Simulation summary

Calculations on a Be interstitial defect next to Mg at the Ga position in α-gallium nitride (ground-state configuration in each charge state) with DFT-r2SCAN (remark: not checked against measurements) yield a defect relaxation volume in charge state +1 at E_F = E_VBM of 7.9 Å^3, a relaxation volume (charge state +1, electron reservoir at the CBM) of 13.6 Å^3, a biaxial strain coefficient of the formation energy ((001) plane, tensile strain positive) in charge state +1, Fermi energy at the valence-band maximum of -115 meV/%, a lowest slope of formation energy vs. tensile strain among defect orientations, uniaxial stress along [100], charge +1, Fermi level at the valence band maximum of -48 meV/% and an upper limit over orientations of the formation energy vs. tensile strain slope, uniaxial stress along [100], charge +1, Fermi energy at the valence band edge of -21 meV/%.

Calculations on Zn at the Ga position next to Li at the Ga position in β-gallium oxide (ground-state configuration in each charge state) with DFT-r2SCAN (remark: not checked against measurements) yield a defect relaxation volume in charge state -1 at E_F = E_VBM of 7.1 Å^3, a relaxation volume (charge state -1, electron reservoir at the CBM) of -0.1 Å^3, a biaxial strain coefficient of the formation energy ((001) plane, tensile strain positive) in charge state -1, Fermi energy at the valence-band maximum of -188 meV/% and a strain derivative of the defect formation energy under uniaxial tension along [100], charge state -1, Fermi level at the VBM of -118 meV/%.

With DFT-HSE06, we obtain for F at the O position next to Al at the Zr position in HZO (HfZrO4) (space group Pc, no. 7) (alloy with ordered site occupancies, energetically preferred defect structure taken separately for each charge) (remark: not checked against measurements) a defect relaxation volume in charge state -2 at E_F = E_VBM of 2.8 Å^3, a relaxation volume (charge state -2, electron reservoir at the CBM) of -0.7 Å^3, a biaxial strain coefficient of the formation energy ((001) plane, tensile strain positive) in charge state -2, Fermi energy at the valence-band maximum of -11 meV/% and a strain derivative of the defect formation energy under uniaxial tension along [100], charge state -2, Fermi level at the VBM of 10 meV/%.

With DFT-HSE06, we obtain for N at the O position next to Ge at the Y position in bixbyite yttrium oxide (ground-state configuration in each charge state) (remark: not checked against measurements) a defect relaxation volume in charge state +1 at E_F = E_VBM of -8.0 Å^3 and a relaxation volume (charge state +1, electron reservoir at the CBM) of -3.4 Å^3.

Calculations on F at a vacancy trap on the Mo sublattice of dimolybdenum carbide (Mo2C) (space group Pbcn, no. 60) (F coordinated by 3 Mo and 1 C) with DFT-r2SCAN (remark: rough, from a coarse k-mesh) yield a defect relaxation volume of 1.0 Å^3.

With DFT-HSE06, we obtain for a Ga monovacancy next to Si at the As position in zinc-blende gallium arsenide (space group F-43m, no. 216) (ground-state configuration in each charge state) (remark: the pair may not be bound) a defect relaxation volume in charge state -3 at E_F = E_VBM of -13.0 Å^3, a relaxation volume (charge state -3, electron reservoir at the CBM) of -69.3 Å^3, a biaxial strain coefficient of the formation energy ((001) plane, tensile strain positive) in charge state -3, Fermi energy at the valence-band maximum of 67 meV/%, a lowest slope of formation energy vs. tensile strain among defect orientations, uniaxial stress along [110], charge -3, Fermi level at the valence band maximum of 13 meV/% and an upper limit over orientations of the formation energy vs. tensile strain slope, uniaxial stress along [110], charge -3, Fermi energy at the valence band edge of 53 meV/%.

With DD-r2SCAN, we obtain for Ta at the Hf position next to Sc at the Hf position in monoclinic hafnium oxide (ground-state configuration in each charge state) (remark: not checked against measurements) a relaxation volume ΔV_rel of the 0 charge state of -3.8 Å^3, a dE_f/dε for biaxial strain in the (001) plane, tension positive, q = 0 of 71 meV/% and a slope of defect formation energy vs. axial tensile strain, uniaxial stress in the [100] direction, q = 0 of 20 meV/%.

Calculations on Cd on Sn's site in rutile SnO2 (space group P42/mnm) (in its lowest form at each charge) with DFT-r2SCAN (remark: not checked against measurements) yield a defect relaxation volume in charge state -1 at E_F = E_VBM of 7.1 Å^3 and a relaxation volume (charge state -1, electron reservoir at the CBM) of -1.5 Å^3.

With DFT-r2SCAN, we obtain for Y at the Al position next to Y at the Al position in α-alumina (space group R-3c, no. 167) (ground-state configuration in each charge state) (remark: not checked against measurements) a relaxation volume ΔV_rel of the 0 charge state of 25.6 Å^3, a dE_f/dε for biaxial strain in the (001) plane, tension positive, q = 0 of -870 meV/%, a rate of change of the formation energy with uniaxial-stress tensile strain along [100], q = 0, lowest value over orientations of -321 meV/% and a strain sensitivity of the defect formation energy under [100] uniaxial tensile stress, signed maximum over orientations (q = 0) of -300 meV/%.

Calculations on S at a vacancy trap on the Si sublattice of titanium monosilicide (TiSi) (space group Pnma, no. 62) (S coordinated by 7 Ti and 2 Si) with DFT-r2SCAN (remark: rough, from a coarse k-mesh) yield a defect relaxation volume of -1.3 Å^3.

Calculations on Ge on Zr's site next to N on O's site in monoclinic ZrO2 (space group P21/c) (in its lowest form at each charge) with DD-r2SCAN (remark: not checked against measurements) yield a defect relaxation volume in charge state +3 at E_F = E_VBM of -0.2 Å^3, a relaxation volume (charge state +3, electron reservoir at the CBM) of 0.7 Å^3, a biaxial strain coefficient of the formation energy ((001) plane, tensile strain positive) in charge state +3, Fermi energy at the valence-band maximum of -55 meV/% and a strain derivative of the defect formation energy under uniaxial tension along [100], charge state +3, Fermi level at the VBM of 7 meV/%.

With DFT-r2SCAN, we obtain for interstitial I in Al (space group Fm-3m) (most stable site, I takes a site of Al and pushes that atom out, I next to 13 Al, host Al displaced off the lattice sites) (remark: rough, from a coarse k-mesh) a defect relaxation volume of 45.6 Å^3.

With DFT-HSE06, we obtain for an In interstitial defect in zircon (ZrSiO4) (in the energetically most favorable arrangement on its migration route) (remark: a rival form or path lies close; not checked against measurements) a defect relaxation volume in charge state +3 at E_F = E_VBM of 18.4 Å^3 and a relaxation volume (charge state +3, electron reservoir at the CBM) of 31.6 Å^3.

With DFT-r2SCAN, we obtain for a Zn interstitial defect in zinc-blende gallium phosphide (in the energetically most favorable arrangement on its migration route) (remark: a rival form or path lies close; not checked against measurements) a relaxation volume ΔV_rel of the 0 charge state of 16.6 Å^3.

With DD-r2SCAN, we obtain for a Se substitutional next to a Se substitutional in c-silicon (ground-state configuration in each charge state) a relaxation volume ΔV_rel of the 0 charge state of 8.9 Å^3, a dE_f/dε for biaxial strain in the (001) plane, tension positive, q = 0 of -69 meV/%, a rate of change of the formation energy with uniaxial-stress tensile strain along [110], q = 0, lowest value over orientations of -48 meV/% and a strain sensitivity of the defect formation energy under [110] uniaxial tensile stress, signed maximum over orientations (q = 0) of -17 meV/%.

With RPBE, we obtain for vacancy-trapped boron in iron (Fe) (space group Im-3m, no. 229) (ferromagnetic phase, 14 Fe in the first coordination shell of B) (remark: rough, from a coarse k-mesh) a defect relaxation volume of -3.5 Å^3.

With DFT-r2SCAN, we obtain for P_i diffusion in dinickel silicide (Ni2Si) (space group Pnma, no. 62) (in its stable configuration P displaces Si and occupies its site, at the highest-energy transition state for 3D diffusion, P coordinated by 5 Ni and 2 Si) (remark: rough, from a coarse k-mesh) a defect relaxation volume of 21.4 Å^3.

With DD-r2SCAN, we obtain for Co at the Al position in rhombohedral perovskite lanthanum aluminate (ground-state configuration in each charge state) (remark: rough, as the host's stress is far from linear; a doubtful electronic state; not checked against measurements) a defect relaxation volume in charge state +1 at E_F = E_VBM of -0.6 Å^3 and a relaxation volume (charge state +1, electron reservoir at the CBM) of -2.0 Å^3.

With DFT-HSE06, we obtain for a F interstitial defect next to a native C interstitial in 4H-silicon carbide (ground-state configuration in each charge state) (remark: the spin is unsure; not checked against measurements) a defect relaxation volume in charge state -1 at E_F = E_VBM of 17.3 Å^3, a relaxation volume (charge state -1, electron reservoir at the CBM) of 16.9 Å^3, a biaxial strain coefficient of the formation energy ((001) plane, tensile strain positive) in charge state -1, Fermi energy at the valence-band maximum of -462 meV/%, a lowest slope of formation energy vs. tensile strain among defect orientations, uniaxial stress along [100], charge -1, Fermi level at the valence band maximum of -284 meV/% and an upper limit over orientations of the formation energy vs. tensile strain slope, uniaxial stress along [100], charge -1, Fermi energy at the valence band edge of -133 meV/%.

Calculations on Si on B's site next to a vacancy of B in BN (space group F-43m) (in its lowest form at each charge) with DFT-r2SCAN (remark: not checked against measurements) yield a defect relaxation volume in charge state -2 at E_F = E_VBM of 9.2 Å^3, a relaxation volume (charge state -2, electron reservoir at the CBM) of 8.1 Å^3, a minimum dE_f/dε over defect orientations for biaxial tensile strain in the (001) plane, q = -2, E_F at the VBM of -377 meV/%, a largest (most positive) strain derivative of the formation energy among defect orientations, (001) biaxial tension, charge state -2, Fermi level at the valence band maximum of -305 meV/%, a lowest slope of formation energy vs. tensile strain among defect orientations, uniaxial stress along [110], charge -2, Fermi level at the valence band maximum of -211 meV/% and an upper limit over orientations of the formation energy vs. tensile strain slope, uniaxial stress along [110], charge -2, Fermi energy at the valence band edge of -125 meV/%.

Calculations on a K interstitial defect next to C at the Si position in α-quartz silica (ground-state configuration in each charge state) with DD-r2SCAN (remark: not checked against measurements) yield a relaxation volume ΔV_rel of the 0 charge state of 30.9 Å^3.

Calculations on S_i diffusion in tungsten mononitride (WN) (space group Pm-3m, no. 221) (in its equilibrium configuration S kicks out a host N and occupies its site, at the rate-limiting transition state for 3D diffusion, S coordinated by 5 N and 4 W, host N displaced off-lattice) with DFT-r2SCAN (remark: rough, from a coarse k-mesh) yield a defect relaxation volume of 12.8 Å^3.

Calculations on a Cr interstitial defect in rock-salt magnesium oxide (in the energetically most favorable arrangement on its migration route) with DFT-PBEsol (remark: not checked against measurements) yield a defect relaxation volume in charge state +1 at E_F = E_VBM of 28.4 Å^3 and a relaxation volume (charge state +1, electron reservoir at the CBM) of 38.2 Å^3.

Calculations on a S interstitial defect in zirconium disilicide (ZrSi2) (space group Cmcm, no. 63) (secondary low-energy S kick-out site at Si, neighbours 3 Si + 4 Zr, off-site Si relaxation, 0.42 Å from the nearest ideal Si site) with DFT-r2SCAN (remark: rough, from a coarse k-mesh) yield a defect relaxation volume of 17.6 Å^3.

Calculations on Al on Zn's site next to N on O's site in wurtzite ZnO (space group P63mc) (in its lowest form at each charge) with DD-r2SCAN (remark: the pair may not be bound; not checked against measurements) yield a defect relaxation volume in charge state +1 at E_F = E_VBM of -0.3 Å^3, a relaxation volume (charge state +1, electron reservoir at the CBM) of 2.2 Å^3, a biaxial strain coefficient of the formation energy ((001) plane, tensile strain positive) in charge state +1, Fermi energy at the valence-band maximum of -53 meV/% and a strain derivative of the defect formation energy under uniaxial tension along [100], charge state +1, Fermi level at the VBM of -15 meV/%.

Calculations on P at the Si position next to Ge at the Si position in beta-silicon nitride (space group P63/m, no. 176) (ground-state configuration in each charge state) with DD-r2SCAN (remark: not checked against measurements) yield a defect relaxation volume in charge state -1 at E_F = E_VBM of 5.7 Å^3, a relaxation volume (charge state -1, electron reservoir at the CBM) of 3.5 Å^3, a biaxial strain coefficient of the formation energy ((001) plane, tensile strain positive) in charge state -1, Fermi energy at the valence-band maximum of -270 meV/%, a lowest slope of formation energy vs. tensile strain among defect orientations, uniaxial stress along [100], charge -1, Fermi level at the valence band maximum of -106 meV/% and an upper limit over orientations of the formation energy vs. tensile strain slope, uniaxial stress along [100], charge -1, Fermi energy at the valence band edge of -27 meV/%.

With RPBE, we obtain for S_i diffusion in cobalt (Co) (space group Fm-3m, no. 225) (FM, at the highest saddle point for 3D diffusion, S coordinated by 4 Co) (remark: rough, from a coarse k-mesh) a defect relaxation volume of 17.4 Å^3.

Calculations on S at a vacancy trap on the Al sublattice of TiAlN2 (space group I41/amd, no. 141) (S coordinated to 2 N, one Ti atom shifted from its own site onto the Al sublattice) with DFT-r2SCAN (remark: rough, from a coarse k-mesh) yield a defect relaxation volume of 13.1 Å^3.

With DD-r2SCAN, we obtain for a N substitutional next to a Ge substitutional in carbon (C) (space group Fd-3m, no. 227) (ground-state configuration in each charge state) a defect relaxation volume in charge state -1 at E_F = E_VBM of 12.9 Å^3, a relaxation volume (charge state -1, electron reservoir at the CBM) of 12.0 Å^3, a minimum dE_f/dε over defect orientations for biaxial tensile strain in the (001) plane, q = -1, E_F at the VBM of -790 meV/%, a largest (most positive) strain derivative of the formation energy among defect orientations, (001) biaxial tension, charge state -1, Fermi level at the valence band maximum of -438 meV/%, a lowest slope of formation energy vs. tensile strain among defect orientations, uniaxial stress along [110], charge -1, Fermi level at the valence band maximum of -524 meV/% and an upper limit over orientations of the formation energy vs. tensile strain slope, uniaxial stress along [110], charge -1, Fermi energy at the valence band edge of -182 meV/%.

Calculations on a vacancy of Zn in ZnTe (space group F-43m) (in its lowest form at each charge) with HSEsol (remark: the spin is unsure; not checked against measurements) yield a relaxation volume ΔV_rel of the 0 charge state of -2.7 Å^3, a minimum dE_f/dε over defect orientations for biaxial tensile strain in the (001) plane, charge state 0 of -23 meV/%, a max. slope of formation energy vs. (001) biaxial tensile strain across orientational variants of the defect, charge 0 of 70 meV/%, a rate of change of the formation energy with uniaxial-stress tensile strain along [110], q = 0, lowest value over orientations of -11 meV/% and a strain sensitivity of the defect formation energy under [110] uniaxial tensile stress, signed maximum over orientations (q = 0) of 64 meV/%.

Calculations on a Pd interstitial defect in wurtzite beryllium oxide (in the energetically most favorable arrangement on its migration route) with DFT-r2SCAN (remark: not checked against measurements) yield a relaxation volume ΔV_rel of the 0 charge state of 23.0 Å^3.

Calculations on an Al monovacancy next to Zn at the Al position in wurtzite aluminum nitride (space group P63mc, no. 186) (ground-state configuration in each charge state) with DFT-r2SCAN (remark: the spin is unsure; not checked against measurements) yield a relaxation volume ΔV_rel of the 0 charge state of 8.9 Å^3, a dE_f/dε for biaxial strain in the (001) plane, tension positive, q = 0 of -187 meV/% and a slope of defect formation energy vs. axial tensile strain, uniaxial stress in the [100] direction, q = 0 of -67 meV/%.